First-principles data

crystal & system & functional & remark & high-frequency dielectric constant along a & ε$_{∞}$ along b & ε$_{∞}$ along c \\
\hline
rock-salt MgO with 1 Al and 1 Li on Mg sites in a 16-formula-unit supercell & most favorable arrangement found, cell and ions relaxed, space group I4/mmm, referred to pseudo-cubic axes a ≤ b ≤ c & PBEsol & the same calculation in PBEsol on the r2SCAN+rVV10 structure missed its lab check & 3.17 & 3.17 & 3.17 \\